DFT results

According to DFT-r2SCAN, CoZr4Si (space group P4/mcc) has a mean spins by Hirshfeld partitioning (Co) of 0.48 μB. According to DFT-r2SCAN, Co2MgLa2 (space group Immm) has a mean spins by Hirshfeld partitioning (Co) of 1.23 μB. According to DFT-r2SCAN, CdMnPtO6 (space group P-31c) has a mean spins by Hirshfeld partitioning (Mn) of 2.59 μB.